* a-La0.9Ga0.1O1.5/SiGe interface: r2SCAN with hybrid band edges (remark: a learned potential made the glass; this method failed its lab check) CBO (La0.9Ga0.1O1.5 − SiGe) 2.172 eV, VBO (SiGe − La0.9Ga0.1O1.5) 2.157 eV